formula; case; functional; remark; ¹⁷O NMR quadrupolar coupling parameter C_Q [MHz]; ηQ
amorphous indium-zinc oxide (2:1 In:Zn); O atom (bonded to 3 In and 1 Zn at 2.03 to 2.34 Å), pristine, quenched model 8; DFT-r2SCAN; "such values missed their lab check; a learned potential made the glass"; 3.02; 0.44